Simulation summary

chlorine at the (202̄1)[12̄10] symmetric tilt grain boundary in hcp ruthenium, A = 0.72 nm² per solute; r²SCAN (remark: not checked against measurements; the host has moments that may be an artifact); free-surface segregation energy from a substitutional site in bulk Ru (negative if bound) (solute at its most stable site on either fracture surface) -6.55 eV